DFT results

crystal; symmetry; functional; average volume per atom [Å³/atom]
Ti2Mo5Co; Pmmm; PET-OMat-S (machine-learned potential); 15.2
TlPdF3; Pm-3m; r²SCAN+rVV10; 15.3